Computed values

## Sn₂GeS₆ in P-3m1, trigonal
rev-vdW-DF2 results
hole conductivity effective mass (directional harmonic mean): 0.885 m₀

## kesterite-type copper zinc tin sulphide, under an applied pressure of 16 GPa
r²SCAN results
hole conductivity effective mass (directional harmonic mean): 0.361 m₀

## K₂BaTa₂O₇ in I4/mmm, tetragonal, cell parameters taken from K₂SrTa₂O₇
PBEsol results
hole conductivity effective mass (directional harmonic mean): 1.569 m₀

## Hf3TiS8 in R-3m
rev-vdW-DF2 results
hole conductivity effective mass (directional harmonic mean): 0.316 m₀

## YZrNO₂ in I2₁2₁2₁, orthorhombic
SCAN+rVV10 results
hole conductivity effective mass (directional harmonic mean): 1.042 m₀

## C4H20B4F2N2O6 in P-1, at 3 GPa
r2SCAN+D3(BJ) results
remark: doubtful
hole conductivity effective mass (directional harmonic mean): 5.583 m₀

## SrCaCu₄O₄ in I-4m2, tetragonal
r²SCAN results
hole conductivity effective mass (directional harmonic mean): 0.717 m₀

## Mg₂Ge₂P₃As in C2, monoclinic
LDA results
hole conductivity effective mass (directional harmonic mean): 0.239 m₀

## C8H8OSe2 in P-1, at 1 GPa
r2SCAN+rVV10 results
hole conductivity effective mass (directional harmonic mean): 2.053 m₀

## GaAl₆BN₈ in P3m1, trigonal, cell parameters taken from InAl₆BN₈
SCAN results
hole conductivity effective mass (directional harmonic mean): 0.724 m₀

## Sc₂LiAgS₄ in Ima2, orthorhombic, cell parameters taken from Sc₂LiAgSe₄
r²SCAN results
hole conductivity effective mass (directional harmonic mean): 0.805 m₀

## Mg₂Hg₂Se₃S in Pm, monoclinic
PBEsol results
remark: doubtful
hole conductivity effective mass (directional harmonic mean): 0.572 m₀

## NaBeSb in P4/nmm, tetragonal, cell parameters taken from NaBeAs
TASK results
hole conductivity effective mass (directional harmonic mean): 0.251 m₀

## AlSiO₃ in P-31m, trigonal
r²SCAN results
hole conductivity effective mass (directional harmonic mean): 0.861 m₀

## GaB2N2P in Fmm2
r2SCAN+rVV10 results
hole conductivity effective mass (directional harmonic mean): 0.891 m₀

## 15R-zinc monosulfide
WC results
hole conductivity effective mass (directional harmonic mean): 0.409 m₀
measured: ZnS (phase not stated): hole mass 0.59 m_e

## Li₃AgSc₄Se₈ in P-3m1, trigonal
LDA results
hole conductivity effective mass (directional harmonic mean): 0.270 m₀

## C4H6N2Te2Ge in Pmmn
LDA results
remark: doubtful
hole conductivity effective mass (directional harmonic mean): 1.627 m₀

## Cd₃HgS₂Te₂ in Pm, monoclinic
LMBJ results
hole conductivity effective mass (directional harmonic mean): 0.290 m₀

## Na₂BaIrO₄ in I-4m2, tetragonal
r²SCAN results
hole conductivity effective mass (directional harmonic mean): 2.538 m₀
max. atomic spin moment ms: 1.647 Bohr magnetons

## Ga₅Al₃Sb₈ in R3m, rhombohedral
PBEsol results
remark: doubtful: the gap is so narrow that the bands may be inverted
hole conductivity effective mass (directional harmonic mean): 0.066 m₀

## C₄O₂S₄ in P2₁/c, monoclinic
rVV10 results
hole conductivity effective mass (directional harmonic mean): 3.005 m₀

## CaHfPb₂O₆ in P4mm, tetragonal
TASK results
remark: doubtful
hole conductivity effective mass (directional harmonic mean): 1.775 m₀

## SnPt₂S₃Se₃ in P3m1, trigonal
rVV10 results
remark: doubtful: the gap is so narrow that the bands may be inverted
hole conductivity effective mass (directional harmonic mean): 0.689 m₀

## MnCd7SeTe7 in Pmm2
PBEsol results
hole conductivity effective mass (directional harmonic mean): 0.138 m₀
max. atomic spin moment ms: 4.235 Bohr magnetons

## SO₂ (sulfurous anhydride) in Aea2, orthorhombic, under an applied pressure of 3 GPa
rev-vdW-DF2 results
hole conductivity effective mass (directional harmonic mean): 1.570 m₀

## Rb₃K₂AgSb₂ in R-3m, rhombohedral
r2SCAN+SOC results
hole conductivity effective mass (directional harmonic mean): 0.956 m₀

## Pb2Mg6Se4Te3S in Fmm2, -1% biaxial strain in the (001) plane
r²SCAN results
remark: doubtful
hole conductivity effective mass (directional harmonic mean): 2.023 m₀

## Hf₂SnSSe₅ in P3m1, trigonal, (0001) biaxial strain, ε∥ = +2%, ε⊥ = 0
rev-vdW-DF2 results
hole conductivity effective mass (directional harmonic mean): 0.664 m₀
energy relative to the unstrained structure: 8.225 meV atom⁻¹
average of the two in-plane principal stresses (tension taken as positive): 2.602 GPa

## ZrFe₂Ge in Fm-3m, cubic
TASK results
hole conductivity effective mass (directional harmonic mean): 0.354 m₀

## MgZn₇O₈ in Cm, monoclinic, biaxial ε∥ = -1.6%, (100) plane
vdW-DF-C09 results
hole conductivity effective mass (directional harmonic mean): 0.669 m₀

## C2H8N6NiS2 in P21/c
optB88-vdW results
remark: doubtful
hole conductivity effective mass (directional harmonic mean): 4.713 m₀